DFT results

Q: What does PBEsol ΔSCF on r²SCAN+rVV10 geometries give for a surface Al atom (bonded to 3 O, and to F of the adsorbate; 0.2 Å above the adsorbate-free surface's top heavy atom; one of 2 alike) beside intact adsorbed hexafluoroacetylacetone (enol) on bare α-Al2O3(0001) (coverage 0.73 per nm²) (remark: its lab check passed, but had no case like this; at best metastable, as a reacted form is lower; a bond of the surface opens)?
A: The core-level Al 2p3/2 binding-energy shift (relative to the substrate's own line) is 0.40 eV.